Computed values

With SCAN, we obtain for Hf₂SiGeO₈ (space group Immm) a hole mass (harmonic mean over directions) of 1.693 m_e.
With optB88-vdW, we obtain for the (11-20) surface of CuPt-ordered InAlP2 (space group R3m) (6.1 Å film) an electron affinity of 4.95 eV.
Calculations on Pb₆S₅Se (space group P-3m1) with HSE06@PBE yield a calculated band gap of 0.60 eV.
With WC, we obtain for a (10-10) film of LiAg (about 8 Å thick, with Au for the outermost Li) a density of states within about 0.2 eV of the Fermi level of 0.291 states/eV per atom.